Computed values

formula & theory & remark & ΔEr (each adsorbed species calculated separately) [eV] \\
\hline
reaction MoCp(CO)2(NO)* → Mo(cyclo[CCHCHCHCH])(CO)2(NO)* + H* on Mo(110) & rev-vdW-DF2 & this method puts whole depositions too far uphill; a ligand is bound by another atom than usual & -0.24 \\